Simulation summary

harmonic transition-state theory on RPBE//rev-vdW-DF2 predicts that the elementary step N$_2$O* → N$_2$* + O* on PF$_3$-covered Rh(111) with 3.0 preadsorbed PF$_3$ per nm² (supercell area of 1.01 nm²) has a log10 of the forward rate constant in s⁻¹ (200 °C) of 6.9, a log10 of the forward rate constant in s⁻¹ (300 °C) of 7.8, a log10 of the forward rate constant in s⁻¹ (400 °C) of 8.4, a log10 of the backward rate constant in s⁻¹ (300 °C, per site at unit coverages) of -11.7 and a log10 of the reaction probability per collision from the gas (300 °C, if the layer doesn't block it) of -7.7.
LAK on r2SCAN geometries predicts that an O atom (bonded to 3 In; 3.31 Å from the defect) at an O vacancy (charge 0; the missing O was bonded to 1 In and 2 Ga; nearest metals Ga at 1.5 Å, In at 2.1 Å, Ga at 2.1 Å, In at 3.0 Å and In at 3.5 Å) in amorphous In-Ga oxide (In:Ga = 2:1) (remark: such values missed their lab check; a learned potential made the glass) has a quadrupole coupling C_Q of ¹⁷O of 3.82 MHz.
r2SCAN predicts that an O atom (bonded to 2 Ga and 1 Zn at 1.88 to 1.94 Å) in amorphous Ga-Zn oxide (Ga:Zn = 2:1) (defect-free, quenched sample 6) (remark: such values missed their lab check; a learned potential made the glass) has a quadrupole coupling C_Q of ¹⁷O of 6.23 MHz and a field-gradient asymmetry η of 0.35.
TASK gives interstitial H near the Al$_2$O$_3$/InP(001) interface, the InP being In-terminated (1.5 Å into the InP from interface 2, the lower cation-terminated (001) face of InP against Al2O3, bonded to 1 P at charge +1, bonded to 2 In at charge -1) (remark: one site in one model; the same calculation in HSE06 missed its lab check) an effective correlation energy U (charge 0) of -0.59 eV.
PBEsol gives the band of the symmetric C-H stretch of CH3 bonded to N (4 modes per cell) at the reacting site after the step Hf-O-H* + SiH(NMe2)3 → Hf-O-SiH(NMe2)2* + HNMe2 (earlier: HfCl4 binds at O-H and loses Cl as HCl, then H2O replaces the grafted group's Cl with OH, releasing HCl (three times)) on hydroxylated (101) face of α-cristobalite SiO$_2$ with 4.9 OH nm⁻² present as single silanols (1.6 nm² surface cell) (remark: the product may have lower forms) a mean length of the stretching bonds of 1.108 Å.
r2SCAN+rVV10 gives rutile TiO2 with 1 Lu for Ti and 1 interstitial H in 16 formula units (lowest arrangement found, stress-free, space group P1, the ideal rutile cell's axes a ≤ b) (remark: not checked against measurements; the rutile cell can't hold a distortion that may lower it; the cell is polar, so this may be a frozen ferroelectric's response; undoped rutile TiO2 comes out much too soft; includes local shifts around the defects) an ionic polarization from formal charges of 6.2 μC/cm².
B3LYP-D4/C-PCM with no outer waters gives the aqueous species Sn(C$_3$H$_2$O$_4$)$_2$²⁻ (seesaw, singlet, ligand bound by 4 carboxyl O; ligand, in any protonation state: malonate) a zero-point energy of 282.0 kJ/mol and a coordination number of Sn of 4.
r2SCAN molecular dynamics gives one impact of a neutral 25 eV Xe atom on pristine Si(100) in the p(2×2) asymmetric-dimer structure (normal incidence, impact parameters 1.79 Å to top-layer Si and 0.84 Å to Si at depth 1.4 Å, slab at 0 K, depth measured from the topmost host atom, positive inward) (remark: one trajectory, not a mean) a kinetic energy of the slab (at 1.3 fs) of 0.00 eV, a kinetic energy of the slab (at 11.6 fs) of 0.00 eV, a kinetic energy of the slab (at 22.3 fs) of 0.01 eV, a kinetic energy of the slab (at 33.2 fs) of 0.14 eV, a kinetic energy of the slab (at 44.5 fs) of 0.73 eV and a kinetic energy of the slab (at 56.5 fs) of 2.43 eV.
one-shot HSE06 on r2SCAN+rVV10 orbitals and geometries gives an unsupported 4-cation-layer (011) slab cleaved from ferroelectric o-Hf$_{0.5}$Zr$_{0.5}$O$_2$ (Pca21) (polar axis c, Hf and Zr in alternate planes, 1×2 cell, with 1 × (O²⁻ added on the positive face and O²⁻ taken off on the negative face) per 75 Å² cell, faces named by its polarization as cut) (remark: not checked against measurements; the film left that phase as it relaxed, and what it became depends on the search; the bare film is only metastable) an energy change from the bare film (per pair of charges put on the faces, negative if favorable) of -2.764 eV.
HSE06-D3(BJ)//r2SCAN+rVV10 gives the etch step *InCl + HCl(g) → *InCl-Cl + H (on 1 As) (HCl splitting its H-Cl bond; once the site has reacted with 1 HCl) on clean In$_{0.5}$Ga$_{0.5}$As(110) surface (cell area 1.46 nm²) (remark: not checked against measurements; a higher saddle may lie on the way; other bonds change too; the alloy is an ordered stand-in; the product isn't quite the equation's; the saddle covers only a later part of the step; the saddle covers only part of the step) a reverse barrier of 0.66 eV.
r2SCAN+rVV10 gives the reaction Ge-Se + HF → Ge-F + H-Se of one molecule with one Ge-Se bond in vitreous GeSe (one site picked for a low TS, d(Ge–Se) = 2.55 Å, CN(attacked Ge) = 2 Se, CN(leaving Se) = 2 Ge, θ(Ge–Se–Ge) = 107°, pre-reactive complex) (remark: a learned potential made the glass) a Bader charge of the attacked Ge of 0.73 e, a Bader charge of the leaving Se of -0.61 e, a Bader charge of the molecule's F of -0.81 e and a Bader charge of the transferred H of 0.67 e.
DD-RSH-CAM predicts that an interstitial Mn atom in zircon-type HfO$_4$Si (remark: a lower state may be missing; less sure for a partly filled d or f shell; this method missed its lab check) has a transition level above valence band (+4/+3) of 0.99 eV, a transition level below conduction band (+4/+3) of 7.91 eV, a transition level above valence band (+3/+2) of 2.45 eV, a transition level below conduction band (+3/+2) of 6.45 eV, a transition level above valence band (+2/+1) of 6.13 eV and a transition level below conduction band (+2/+1) of 2.77 eV.